First-principles data

According to r2SCAN+rVV10, amorphous 88TiO2·12ZrO2 (remark: a learned potential made the glass) has an average Born effective charge of O of -2.68 e, an average Born effective charge of Ti of 5.32 e and an average Born effective charge of Zr of 5.67 e.